Simulation summary

With a photodiode's simulation (drift-diffusion, with HSE06's gap and AMSET on r²SCAN's bands), we obtain for ZnBeO₂ in Pna2₁, No. 33 (wavelength: 193, thickness: 1200, diameter: 40, bias: 3, gap: HSE06, bands: semilocal) a PD bandwidth of 19.93 GHz, a quantum efficiency η at λ = 193 nm of 100 %, a product of 3 dB bandwidth and QE of 19.93 GHz and a photocurrent density at saturation of 2012.2 A/cm².

Calculations on MgGe₄S₂ in R3̄m, No. 166 (wavelength: 850, thickness: 1500, diameter: 30, bias: 3, gap: HSE06, bands: hse06, electron mobility: 640, hole mobility: 277) with a photodiode's simulation (drift-diffusion from r²SCAN and HSE06, with an input set by hand) (remark: with an input set by hand) yield a PD bandwidth of 24.06 GHz, a quantum efficiency η at λ = 850 nm of 94 %, a product of 3 dB bandwidth and QE of 22.73 GHz and a photocurrent density at saturation of 2735.1 A/cm².